When K3AgCo2Br8 (potassium silver cobalt bromide) (P-3m1) is calculated with r2SCAN+U+rVV10, the hole mass (in the ab plane) is 1.2 m_e.

When CdSO3 (R-3) is calculated with HSE06, the theoretical least direct gap is 4.87 eV and the theoretical band gap with spin-orbit coupling is 4.70 eV.

We ran r²SCAN on intermetallic MoNi3Pt3 (P63/m) and found that its states at the Fermi level is 0.72 per eV per atom.

We ran r2SCAN+rVV10 on PtGeSe4 (C2/m) and found that its hole mass (normal to the bc plane) is 0.21 m_e, its hole mass (along c) is 1.2 m_e and its hole mass (along b) is 1.8 m_e.

When intermetallic Mg2Co3Ga (P63/mmc) is calculated with r²SCAN, the permittivity at 633 nm (ε1) is -5.3 and the permittivity at 633 nm (ε2) is 14.

We ran r2SCAN+rVV10 on Rb2Co3Se4 (Fmmm) and found that its nearest neighbours (Co–Se) is 2.32 Å and its nearest neighbours (Rb–Se) is 3.46 Å.

When K2Se2O5 (P1) is calculated with r²SCAN, the distance to the next valence band is 0.32 eV.

When Ag4Ga (Fdd2) is calculated with r²SCAN, the interband ε2 (3 eV) is 6.2 and the interband ε2 (5 eV) is 3.7.

We ran r2SCAN + SOC on Rb2PbSn2Se4 (rubidium lead tin selenide) (C2/m) and found that its r2SCAN gap with the coupling is 0.89 eV.

We ran r2SCAN + SOC on TlCdGaF6 (thallium cadmium gallium fluoride) (Imma) and found that its valence spin splitting is 0.00 meV, its valence spin splitting coefficient α is 0.00 eV Å, its conduction spin splitting is 0.00 meV and its conduction spin splitting coefficient α is 0.00 eV Å.

We ran r2SCAN+U shifted to the HSE06 gap on NaCeTi2O6 (sodium cerium titanium oxide) (R32) and found that its theoretical onset above band gap is 0.05 eV, its onset of direct absorption at 10 per μm is 4.57 eV, its direct absorption at 589 nm is 0.56 per μm and its efficiency of an ideal solar cell 0.5 μm thick by direct absorption is 18.6 %.

We ran r2SCAN+rVV10 on C14H8N2 (P21/c) and found that its energy above hull is 190 meV/atom, its cohesive energy is 5.63 eV/atom and its density is 1.52 g/cm³.

When Mg4Te3Se (P-4m2) is calculated with r2SCAN+rVV10, the mean Bader basin volume (Mg) is 7.4 Å³, the mean Bader basin volume (Te) is 57.9 Å³ and the mean Bader basin volume (Se) is 47.8 Å³.

When intermetallic Ag3Au5 (Cmmm) is calculated with r²SCAN, the reflectance (450 nm) is 38 %, the reflectance (550 nm) is 84 %, the reflectance (633 nm) is 93 % and the reflectance (650 nm) is 93 %.

We ran r²SCAN on Mg2NbRh5B2 (magnesium niobium rhodium boride) (P4/mbm) and found that its formation energy is -0.6 eV/atom.

When Tl3U2NpSe6 (C2/m) is calculated with r2SCAN+rVV10 shifted to the HSE06 gap, the theoretical onset above band gap is 0.13 eV, the onset of direct absorption at 10 per μm is 1.17 eV, the direct absorption at 589 nm is 15 per μm and the efficiency of an ideal solar cell 0.5 μm thick by direct absorption is 28.4 %.